DFT (LDA) run on CdSc2S4 (space group I-4) finished: computed min. direct gap = 2.464 eV [measured: CdSc2S4 (spinel, Fd-3m): band gap = 2.3 eV]
PBE+U run on orthorhombic NaLuMn2O6 (space group Pmn2_1) finished: unit-cell parameter a = 7.425 Å, unit-cell edge length b = 5.392 Å, c-axis lattice parameter = 5.187 Å
DFT (r2SCAN) run on trigonal MoSiC2 (space group P3m1), +1.5% biaxial strain in the (0001) plane finished: unit-cell parameter a = 3.164 Å, c-axis lattice parameter = 10.88 Å, calculated density = 5.211 g cm⁻³, mean NN distance = 1.941 Å, minimum first-shell coordination distance d_min of Mo = 1.978 Å, longest Mo bond length in the first coordination shell = 2.128 Å
DFT (r2SCAN) run on Li2InMg (space group Fm-3m), at 2 GPa finished: mean atomic volume = 17 Å3/atom
DFT (PBE) run on hexagonal Ru3Rh (space group P-6m2) finished: mean atomic volume = 14 Å3/atom
hybrid DFT (HSE06) run on HgI2 (mercury diiodide), ultrathin sheet finished: E_vac − E_VBM = 6.8 eV
DFT (PBE) run on hexagonal HfC (hafnium(IV) carbide) (space group P6_3/mmc), started as wurtzite finished: mean density of states in a window of roughly ±0.2 eV centred on E_F = 0.083 states/eV per atom, G_H = 76.08 GPa, E_VRH = 201.1 GPa, energy relative to the rock-salt phase = 273.2 meV atom⁻¹, Poisson's ratio (Hill) = 0.322 [measured: HfC (Fm-3m): Young's modulus = 410 GPa (reference value at or below room temperature), Poisson's ratio = 0.17 (298 K, approximate value); HfC (rock salt, Fm-3m): shear modulus = 179 GPa]
RPBE run on TiSi3O8 (space group P3m1), +2.4% uniaxial strain along [1-100] finished: computed electronic band gap = 4.3 eV